Computed values

When a C atom (bonded to 2 H, N and C; one of 4 alike) of intact adsorbed Hf(NEtMe)4 on hydroxylated m-HfO2(-111) with 2.3 terminal OH, 2.3 bridging OH and 2.3 H2O per nm² (adsorbate coverage of 0.76 per nm²) is calculated with HSE06 ΔSCF on r2SCAN+rVV10 geometries (remark: its lab check passed, but had no case like this; at best metastable, as a reacted form is lower; a bond of the surface opens), the BE(C 1s) relative to E_vac of the surface prior to adsorption (single-line experimental calibration) is 290.05 eV.